Within PBEsol ΔSCF on r²SCAN+rVV10 geometries, a surface Zr atom (bonded to 6 O, and to O of the adsorbate; 1.8 Å below the adsorbate-free surface's top heavy atom) beside reacted acetylacetone (enol) (split into C5H7O2 (on Zr) and H (on O)) on hydroxylated (1̄11) surface of monoclinic ZrO₂ with 4.5 bridging OH groups per nm² (at a coverage of 0.75/nm²) (remark: its lab check passed, but had no case like this; other products may be lower; less sure for a transition metal in a compound) is found to have a Zr 3d5/2 chemical shift referenced to the substrate's own Zr 3d5/2 line of 0.12 eV.